Calculated properties

Crystal  Symmetry  Case  Functional  Result
trigonal FeAs2O6  P-31m  -  a search for hops corrected in HSE06 (with a learned potential, which alone relaxed some or all structures)  E_m (Cu_i, lowest-barrier path, HSE06) 0.061 eV
orthorhombic MgTi4N5  Immm  (010) surface  r²SCAN  surface energy γ 1.43 J m-2
monoclinic Ni2V2O7  P2_1/c  neutral O vacancy, O-rich  r²SCAN  defect formation enthalpy ΔH_f 3.55 eV
CrB-type VB  Cmcm  -  RPA on RPBE's orbitals, for r2SCAN's lowest face  RPA surface energy 3.63 J m-2
orthorhombic Al2VO5  Cmcm  -  r2SCAN+U  heat of formation -3.01 eV atom⁻¹
cubic HfB12  Fm-3m  (331) surface  r2SCAN+rVV10  surface energy γ 3.05 J m-2
orthorhombic Ta3AlC  Cmcm  -  r²SCAN  V/N 14.8 Å3/atom
hcp Hf  -  (21-30) surface  r2SCAN+rVV10  surface energy γ 2.28 J m-2
orthorhombic Sc5Si2Sb2  Cmce  -  r2SCAN+rVV10  heat of formation -1.00 eV atom⁻¹
monoclinic Zn4V2O9  P2_1  Ag on the Zn site  the study of a defect (r2SCAN, against HSE06's band edges)  ΔH_f of the defect at E_F = E_VBM + E_g/2 in its most favorable growth limit 1.20 eV
ScZr2Te4  C2/m  -  r2SCAN+rVV10  shear modulus G 35 GPa; Young's modulus 89 GPa
tetragonal Fe11Co5  P4/mmm  -  r²SCAN  elongation of the Wulff polyhedron 1; flatness of the Wulff polyhedron 1.001; weighted surface energy of the Wulff shape 2.77 J m-2; energy of formation of a 5 nm nanocrystal 0.091 eV atom⁻¹; ECS sphericity 0.97
rhombohedral Na3SrMnN3  R-3  -  HSE06  calculated E_g 2.18 eV
monoclinic Ti4C3  C2/m  (20-1) surface  r2SCAN+rVV10  electron work function 4.29 eV
Ga4SiO8  C2/m  interstitial Cl  r2SCAN, against HSE06's band edges  donor ionization energy 2.30 eV; acceptor level above the VBM 2.29 eV; trap depth of the deepest defect level, relative to the nearest band edge 2.29 eV
2H-TaS2  -  -  r2SCAN+rVV10  shear modulus G 33 GPa; Young's modulus 83 GPa
triclinic Mg7CoV8O16  P-1  -  HSE06  ρ 4.82 g cm⁻³; energy above the lowest-energy combination of other phases 44 meV atom⁻¹
monoclinic K2AuAsS4  P2_1/m  -  r2SCAN+rVV10  ρ 3.79 g cm⁻³; energy above the lowest-energy combination of other phases -7 meV atom⁻¹; cohesive energy 3.38 eV atom⁻¹
tetragonal BaPtGe3  I4mm  (100) surface  r²SCAN  electron work function 3.66 eV
monoclinic Sr8Ca15TiSb16  Cm  -  HSEsol  maximum on-site magnetic moment 1.61 μB; saturation magnetic polarisation J_s 0.02 T
rhombohedral Al2S3  R-3c  -  G0W0 from r2SCAN  calculated direct bandgap E_g,dir (G0W0 with SOC) 4.19 eV; calculated energy of the minimum direct gap above E_g in G₀W₀ with SO coupling 0.32 eV
orthorhombic Mg2ZnS3  Cmc2_1  neutral Zn vacancy  r²SCAN  ΔM_tot per vacancy 0.00 μB
rhombohedral ZrNb(PO4)3  R3c  -  HSE06  heat of formation -2.72 eV atom⁻¹
Bi2Mg4O9  P-3c1  (10-10) surface  r2SCAN+rVV10  ionization energy (IE) calculated with a semilocal XC functional 6.89 eV; EA (semi-local DFT) 5.02 eV